{"compound": "gaseous Zn(OH)", "system": "name: hydroxozinc", "method": "ωB97M-V without VV10//ωB97X-D3(BJ)", "dipole moment [D]": 1.98}